formula & symmetry & case & method & strain energy E$_s$ [meV per atom] & avg. in-plane stress (+ = tension) [GPa] \\
\hline
Ba2InO3F & P4/nmm & -1% biaxial strain in the (001) plane & PET-OMAD-S (machine-learned potential) & 1.646 & -1.562 \\